ordered Hg<sub>0.25</sub>Cd<sub>0.75</sub>S<sub>0.5</sub>Se<sub>0.5</sub> (P3m1)
functional: DFT-PBEsol
crystallographic density D<sub>x</sub>: 5.914 g cm⁻³
average nearest-neighbor distance: 2.571 Å
lattice constant a: 4.226 Å
cell length c: 13.79 Å
mean distance between the cadmium site and the 4 closest atoms: 2.596 Å